| formula | symmetry | theory | computed minimum direct band gap [eV] |
|---|---|---|---|
| Mn2RaN2 | Pnma, orthorhombic | HSE06 | 1.63 |